DFT results

According to PET-OMat-S (machine-learned potential), neutral interstitial U (U_i) in USb2 (space group P4/nmm) (supercell of 24 atoms, under uranium-rich conditions) has a formation energy of 1.6 eV.
At the r²SCAN+SOC level, Y4BSeS2 (space group Cmmm) shows a D(E) averaged from about 0.4 eV below to about 0.4 eV above EF of 0.262 states/eV per atom and an energy relative to the composition-weighted average of Y4BSe3 and Y4BS3 in their Cmmm forms of -21.31 meV atom⁻¹.
According to DFT (PBEsol), Cs5H4Br (space group C2/m) (remark: doubtful) has a hole effective mass mh* harmonically averaged over directions of 1.665 m_e.
At the mBEEF level, the (110) surface of Ta2Ru3IrAl2 (space group P4mm) (10.8 Å film) shows a D(E) averaged from about 0.2 eV below to about 0.2 eV above EF of 0.335 states/eV per atom.
At the DFT (PBEsol) level, the (001) surface of TiGaAl (space group I41/amd) (6.0 Å film) shows a γ_surf of 1.8 J m-2.
According to HISS, the (100) surface of Zr2CoGe (space group P21/m) (10.1 Å film) has a vacuum work function of 3.5 eV.
According to MS-B86bl, Mg4Pd5Bi4 (space group R3m) has a D(E) averaged from about 0.4 eV below to about 0.4 eV above EF of 0.350 states/eV per atom.
According to SevenNet-l3i5 (machine-learned potential), KAlS2 (space group C2/c) has an E_form of -1.3 eV per atom.
At the r2SCAN meta-GGA level, Ca2AgAuAs2 (space group P-6m2) shows a V/N of 22 Å3/atom.
At the DFT (PBEsol) level, a substitutional Br impurity at the S site (Br_S) in CdZn2STe2 (space group Imm2) (1 of 5 replaced) shows an energy of substitution of 0.9 eV.
At the DFT-LDA level, the (100) surface of In4GaP4Sb (space group Imm2) (8.4 Å film) shows a valence band maximum below the vacuum level of 4.8 eV.
At the DFT (PBEsol) level, the Cs2AgIrCl6 (110) surface (space group Fm-3m) (film thickness 10.7 Å) shows a γ_surf of 0.3 J m-2.